Simulation summary

According to r2SCAN+rVV10, monoclinic (P21/c) Hf0.5Zr0.5O2 with In on 3.12% of the cation sites and Ta on 3.12% of the cation sites (stress-free, one quasi-random Hf15Zr15InTaO64 cell) (remark: not checked against measurements) has a min(a_pc, b_pc, c_pc) of 5.106 Å, a b_pc (a_pc ≤ b_pc ≤ c_pc) of 5.205 Å and a pseudocubic long-axis length of 5.271 Å.
According to r2SCAN meta-GGA, one excess Cd atom in organosilicate low-k dielectric (SiCOH) with 1/4 of bridges as CH2 (charge 0, mean over cells' lowest sites) (remark: not checked against measurements; the glass is a bond-switching model) has a solution energy with respect to elemental bulk Cd of 0.95 eV and a solution energy with a gas-phase Cd atom as reference of -0.12 eV.